Calculated properties

Q: What does DFT-PBEsol give for the (010) surface of InGaAlSb3 in Cm (19.9 Å film)?
A: The ionization energy is 4.6 eV.

Q: What does DFT-PBE give for the (001) alpha-sodium metavanadate surface (film thickness 5.6 Å)?
A: The electron affinity χ is 4.2 eV.

Q: What does DFT-PBEsol give for the (001) ordered Zr0.5Ti0.5O2 surface in No. 88 (film thickness 10.4 Å)?
A: The average distance from each atom to its closest neighbor is 1.884 Å, the slab thickness between the outermost nuclei is 9.647 Å and the shortest nearest-neighbor distance is 1.841 Å.

Task: estimate the DFT-PBE result for neutral As_P (site 3 of 3) in a sheet of As1 P1 (36 atoms per supercell).
Answer: ionization energy 4.5 eV

Q: What does revPBE+D3(BJ) give for the (11-20) surface plane of NaBiS2 (sodium bismuth sulfide) in No. 166 (film thickness 16.1 Å) (remark: doubtful: it includes the strain energy of another functional's geometry)?
A: The surface energy γ is 0.9 J m-2.

Q: What does DFT-PBE give for the (11-20) surface of PtSeTe in P3m1 (3.9 Å film)?
A: The ionization energy is 4.7 eV.

Q: What does HSE06@PBE give for the (100) Ge1 O4 Zr1 surface in No. 65 (film thickness 13.1 Å)?
A: The computed smallest valence-to-conduction band gap at the same k-point is 2.813 eV.

Task: estimate the PBE+D3(BJ) result for a 2D sheet of ordered Hf0.5Zr0.5NI in No. 160 (1 monolayer) (remark: doubtful).
Answer: electron affinity χ 4.2 eV

Q: What does DFT-PBE give for I_Te in a sheet of InTe (indium monotelluride) (x_I = 12.5%) (remark: doubtful)?
A: The total magnetization of the cell is 0.219 μ_B and the maximum local spin moment is 0.020 μ_B.

Task: estimate the DFT-PBE result for Sr_Y in Al2 La1 O6 Y1 in No. 155 (1 of 4 replaced).
Answer: substitution energy 3.4 eV

Task: estimate the PBE0 result for a neutral Al vacancy in wurtzite AlN in P63mc (36-atom cell).
Answer: computed largest spacing between adjacent energy levels near the Fermi level 3.097 eV, computed HOMO-LUMO gap 1.706 eV, total magnetization of the cell 3 μ_B and maximum local spin moment 0.475 μ_B
Experiment gives undoped AlN (wurtzite, P63mc) a band gap of 6.02 eV (298 K).

Q: What does DFT-HSE06 give for a 2D sheet of BAs (boron arsenide) in No. 194 (1 monolayer)?
A: The ionization energy is 5.2 eV.

Task: estimate the DFT-PBEsol result for the (010) Mo2 Ti1 surface in No. 11 (film thickness 11.0 Å).
Answer: average distance from each atom to its closest neighbor 2.618 Å, slab thickness between the outermost nuclei 8.813 Å and shortest nearest-neighbor distance 2.571 Å

Q: What does rVV10 give for a sheet of Ge2SSe in Pmc21 (3 layers)?
A: The cleavage energy Ecl is 0.5 J m-2.

Task: estimate the DFT-r2SCAN result for the (110) surface of MnPd2Li in Fm-3m (4.3 Å film).
Answer: computed energy gap 0.0 eV

Q: What does DFT-PBE give for the (010) surface of Cd3Zn2S2Se3 in Cm (4.2 Å film)?
A: The electron affinity χ is 3.7 eV.

Q: What does DFT-PBE give for the (110) surface plane of HfS2 (hafnium disulfide) in No. 122 (film thickness 7.8 Å) (remark: doubtful: the cells may differ in a second way, such as a distortion that only some of them made, so their differences needn't come from the stated change)?
A: The average distance from each atom to its closest neighbor is 2.410 Å, the slab thickness between the outermost nuclei is 5.873 Å and the shortest nearest-neighbor distance is 2.355 Å.

Q: What does DFT-PBEsol give for a 2D sheet of ordered W0.5Mo0.5O3 in No. 6 (1 monolayer) (remark: doubtful)?
A: The ionization energy is 8.7 eV.

Q: What does HSE06@PBE give for the (110) surface of RbBr in Pm-3m (22.4 Å film)?
A: The electron affinity χ is 1.1 eV.

Q: What does PBE+D3(BJ) give for Ti substituting for V in SbVSe4 in P-6m2 (1 in 4)?
A: The density of states within about 0.4 eV of the Fermi energy is 0.519 states/eV per atom, the spin polarization near EF is 9.00 %, the total magnetization of the cell is 3.386 μ_B and the maximum local spin moment is 1.026 μ_B.

Task: estimate the DFT-PBEsol result for the (110) Ge2 Si2 Ti1 W1 surface in No. 22 (film thickness 8.2 Å).
Answer: surface energy γ 2.1 J m-2

Q: What does DFT-PBE give for Fe1 Se1 Te1 in No. 31?
A: The formation energy from the elements is -0.3 eV/atom.

Task: estimate the DFT-PBE result for the (110) surface of Fe2CoPd in P4/mmm (5.8 Å film).
Answer: surface energy γ 2.0 J m-2

Task: estimate the DFT-PBEsol result for ordered In0.125Ga0.625Al0.25As in No. 6.
Answer: electron band mass 0.04 mₑ

Q: What does DFT-PBE give for neutral V_F in LiPF6 (lithium hexafluorophosphate) in No. 148 (+3% biaxial strain in the (0001) plane of the ordered structure, 32-atom supercell)?
A: The total magnetization of the cell is 1 μ_B and the maximum local spin moment is 0.303 μ_B.

Q: What does DFT-PBEsol give for the (11-20) C1 N1 Nb1 Ta1 surface in No. 166 (film thickness 7.8 Å)?
A: The computed energy gap is 0.0 eV.

Task: estimate the WC result for ordered Hf0.25Zr0.75N in No. 221 (remark: doubtful: it includes the strain energy of another functional's geometry).
Answer: enthalpy of mixing ΔH_mix from the Fm-3m end members ZrN and HfN -1.603 meV atom⁻¹

Q: What does DFT-PBEsol give for the (110) Co1 Ni1 Pd2 surface in No. 25 (film thickness 10.6 Å)?
A: The vacuum work function is 5.1 eV.

Task: estimate the PET-MAD-S 1.6+D3(BJ) (machine-learned potential) result for Ge2 N4 Sn1 in No. 11.
Answer: formation energy from the elements -0.1 eV/atom

Task: estimate the DFT-PBE result for the (010) Mn1 Ni1 P1 surface in No. 62 (film thickness 6.9 Å).
Answer: density of states within about 0.2 eV of the Fermi energy 0.802 states/eV per atom, spin polarization near EF -19.46 % and maximum local spin moment 3.325 μ_B

Q: What does r²SCAN+rVV10 give for Co2 Fe2 Mn1 Ni1 Pd1 Pt1 in No. 160?
A: The magnetic moment per atom is 1.9 μB per atom.

Task: estimate the PET-OMAD-S (machine-learned potential) result for the (10-10) delafossite CuRhO2 surface (film thickness 3.5 Å).
Answer: surface energy γ 1.2 J m-2